DFT results

Calculations on the gas-phase reaction HfF4(PH3) → HfF4 + PH3 with PBE0-D3(BJ) (remark: not checked against measurements) yield a DH_298 (bond dissociation enthalpy) of 40.7 kJ mol⁻¹ and a reaction entropy at a temperature of 298 K and a pressure of 1 bar of 123 J/(mol K).

Calculations on the gas-phase reaction SiMe3(NCO) → SiMe3 + NCO with r2SCAN-D4//PBE0-D3(BJ) (remark: not checked against measurements) yield a DH_298 (bond dissociation enthalpy) of 498.7 kJ mol⁻¹.

With ωB97M(2)//PBE0-D3(BJ), we obtain for the gas-phase reaction RuF3 → RuF2 + F (remark: not checked against measurements; spin-orbit coupling is treated only roughly) a DH_298 (bond dissociation enthalpy) of 315.7 kJ mol⁻¹.

Calculations on the gas-phase reaction ZnCl(OMe) → Zn(OMe) + Cl with CCSD(T)//PBE0-D3(BJ) yield a DH_298 (bond dissociation enthalpy) of 437.8 kJ mol⁻¹.

Calculations on the gas-phase reaction GaMe2(CF3) → GaMe(CF3) + Me with ωB97M-V//PBE0-D3(BJ) (remark: not checked against measurements) yield a DH_298 (bond dissociation enthalpy) of 322.3 kJ mol⁻¹, a reaction free energy at 298 K and 1 bar of 280 kJ mol⁻¹, a reaction free energy at 500 K and 1 bar of 250 kJ mol⁻¹ and a reaction free energy at 700 K and 1 bar of 220 kJ mol⁻¹.

With CCSD(T)//PBE0-D3(BJ), we obtain for the gas-phase reaction HfCl3(NSi2H6) → HfCl3 + NSi2H6 (NSi2H6: disilylamido) (remark: not checked against measurements) a DH_298 (bond dissociation enthalpy) of 490.2 kJ mol⁻¹.

With ωB97M-V//PBE0-D3(BJ), we obtain for the gas-phase reaction Co(dmamp)3 → Co(dmamp)2 + dmamp (dmamp: 1-dimethylamino-2-methyl-2-propoxo) (remark: not checked against measurements; a ground state's spin is unsure) a DH_298 (bond dissociation enthalpy) of 145.5 kJ mol⁻¹, a reaction free energy at 298 K and 1 bar of 88 kJ mol⁻¹, a reaction free energy at 500 K and 1 bar of 47 kJ mol⁻¹ and a reaction free energy at 700 K and 1 bar of 5 kJ mol⁻¹.

With CCSD(T)//PBE0-D3(BJ), we obtain for the gas-phase reaction SiMe(NH2)3 → Si(NH2)3 + Me a DH_298 (bond dissociation enthalpy) of 393.1 kJ mol⁻¹.

Calculations on the gas-phase reaction GaH3(SMe2) → GaH3 + Me2S with ωB97M-V//PBE0-D3(BJ) (remark: this method missed its lab check) yield a DH_298 (bond dissociation enthalpy) of 71.2 kJ mol⁻¹, a reaction free energy at 298 K and 1 bar of 32 kJ mol⁻¹, a reaction free energy at 500 K and 1 bar of 5 kJ mol⁻¹ and a reaction free energy at 700 K and 1 bar of -21 kJ mol⁻¹.

Calculations on the gas-phase reaction Zr(MeCp)2Me(OMe) → Zr(MeCp)2(OMe) + Me with ωB97M-V//PBE0-D3(BJ) (remark: not checked against measurements) yield a DH_298 (bond dissociation enthalpy) of 252.5 kJ mol⁻¹, a reaction free energy at 298 K and 1 bar of 203 kJ mol⁻¹, a reaction free energy at 500 K and 1 bar of 169 kJ mol⁻¹ and a reaction free energy at 700 K and 1 bar of 136 kJ mol⁻¹.

Calculations on the gas-phase reaction PH2Ph → PH2 + Ph with CCSD(T)//PBE0-D3(BJ) (remark: not checked against measurements; a structure keeps a stray imaginary mode) yield a DH_298 (bond dissociation enthalpy) of 341.2 kJ mol⁻¹.

With r2SCAN-D4//PBE0-D3(BJ), we obtain for the gas-phase reaction SnCl3(NEtMe) → SnCl2(NEtMe) + Cl a DH_298 (bond dissociation enthalpy) of 309.9 kJ mol⁻¹.

Calculations on the gas-phase reaction Si(NHEt)(OMe)3 → Si(OMe)3 + NHEt with r2SCAN-D4//PBE0-D3(BJ) (remark: not checked against measurements) yield a DH_298 (bond dissociation enthalpy) of 419.4 kJ mol⁻¹.

With PBE0-D3(BJ), we obtain for the gas-phase reaction SbH2(OH) → SbH2 + OH (remark: not checked against measurements) a DH_298 (bond dissociation enthalpy) of 308.8 kJ mol⁻¹ and a reaction entropy at a temperature of 298 K and a pressure of 1 bar of 144 J/(mol K).

With ωB97M-V//PBE0-D3(BJ), we obtain for the gas-phase reaction MoCl4(NCMe)2 → MoCl4(NCMe) + MeCN (NCMe: acetonitrile) (remark: this method missed its lab check) a DH_298 (bond dissociation enthalpy) of 46.8 kJ mol⁻¹, a reaction free energy at 298 K and 1 bar of 4 kJ mol⁻¹, a reaction free energy at 500 K and 1 bar of -28 kJ mol⁻¹ and a reaction free energy at 700 K and 1 bar of -58 kJ mol⁻¹.

With CCSD(T)//PBE0-D3(BJ), we obtain for the gas-phase reaction Se(iPr)2 → Se(iPr) + iPr a DH_298 (bond dissociation enthalpy) of 269.3 kJ mol⁻¹.

With ωB97M(2)//PBE0-D3(BJ), we obtain for the gas-phase reaction Ir(tfac)3 → Ir(tfac)2 + tfac (tfac: trifluoroacetylacetonato) (remark: not checked against measurements) a DH_298 (bond dissociation enthalpy) of 342.5 kJ mol⁻¹.

Calculations on the gas-phase reaction PdMe2(cod) → PdMe(cod) + Me (cod: 1,5-cyclooctadiene) with ωB97M(2)//PBE0-D3(BJ) (remark: not checked against measurements) yield a DH_298 (bond dissociation enthalpy) of 251.6 kJ mol⁻¹.

Calculations on the gas-phase reaction TiF4(OMe2) → TiF4 + Me2O with CCSD(T)//PBE0-D3(BJ) (remark: not checked against measurements) yield a DH_298 (bond dissociation enthalpy) of 71.0 kJ mol⁻¹.

With PBE0-D3(BJ), we obtain for the gas-phase reaction GaEt3 → GaEt2 + Et (remark: not checked against measurements) a DH_298 (bond dissociation enthalpy) of 279.8 kJ mol⁻¹ and a reaction entropy at a temperature of 298 K and a pressure of 1 bar of 190 J/(mol K).

With ωB97M(2)//PBE0-D3(BJ), we obtain for the gas-phase reaction NbCl5(C2H4) → NbCl5 + C2H4 (remark: not checked against measurements) a DH_298 (bond dissociation enthalpy) of 26.5 kJ mol⁻¹.

With r2SCAN-D4//PBE0-D3(BJ), we obtain for the gas-phase reaction Zr(MeCp)(NH2)3 → Zr(MeCp)(NH2)2 + NH2 (remark: not checked against measurements) a DH_298 (bond dissociation enthalpy) of 379.8 kJ mol⁻¹.

With PBE0-D3(BJ), we obtain for the gas-phase reaction SnF4(CO) → SnF4 + CO (remark: not checked against measurements) a DH_298 (bond dissociation enthalpy) of 24.5 kJ mol⁻¹ and a reaction entropy at a temperature of 298 K and a pressure of 1 bar of 121 J/(mol K).

Calculations on the gas-phase reaction InCl2(NHiPr) → InCl2 + NHiPr with r2SCAN-D4//PBE0-D3(BJ) (remark: not checked against measurements) yield a DH_298 (bond dissociation enthalpy) of 239.4 kJ mol⁻¹.

With ωB97M(2)//PBE0-D3(BJ), we obtain for the gas-phase reaction ZrCp2(OiPr)2 → ZrCp2(OiPr) + OiPr (remark: not checked against measurements) a DH_298 (bond dissociation enthalpy) of 409.5 kJ mol⁻¹.

With ωB97M(2)//PBE0-D3(BJ), we obtain for the gas-phase reaction SiMe3I → SiMe2I + Me a DH_298 (bond dissociation enthalpy) of 387.8 kJ mol⁻¹.

With PBE0-D3(BJ), we obtain for the gas-phase reaction SiBr4 → SiBr3 + Br a DH_298 (bond dissociation enthalpy) of 355.2 kJ mol⁻¹ and a reaction entropy at a temperature of 298 K and a pressure of 1 bar of 154 J/(mol K).

With ωB97M(2)//PBE0-D3(BJ), we obtain for the gas-phase reaction Ni(C2Me2)(CO)3 → Ni(CO)3 + butyne (C2Me2: 2-butyne, butyne: 2-butyne) (remark: this method missed its lab check) a DH_298 (bond dissociation enthalpy) of 101.3 kJ mol⁻¹.

Calculations on the gas-phase reaction GeH3Cl → GeH3 + Cl with PBE0-D3(BJ) yield a DH_298 (bond dissociation enthalpy) of 398.0 kJ mol⁻¹ and a reaction entropy at a temperature of 298 K and a pressure of 1 bar of 131 J/(mol K).

Calculations on the gas-phase reaction HfFCl3 → HfCl3 + F with CCSD(T)//PBE0-D3(BJ) (remark: not checked against measurements) yield a DH_298 (bond dissociation enthalpy) of 665.6 kJ mol⁻¹.

With ωB97M-V//PBE0-D3(BJ), we obtain for the gas-phase reaction TeMe(NMe2) → TeMe + NMe2 (remark: not checked against measurements; spin-orbit coupling is treated only roughly) a DH_298 (bond dissociation enthalpy) of 165.1 kJ mol⁻¹, a reaction free energy at 298 K and 1 bar of 114 kJ mol⁻¹, a reaction free energy at 500 K and 1 bar of 78 kJ mol⁻¹ and a reaction free energy at 700 K and 1 bar of 44 kJ mol⁻¹.

With r2SCAN-D4//PBE0-D3(BJ), we obtain for the gas-phase reaction LaCl2(NHtBu) → LaCl2 + NHtBu (remark: not checked against measurements) a DH_298 (bond dissociation enthalpy) of 375.0 kJ mol⁻¹.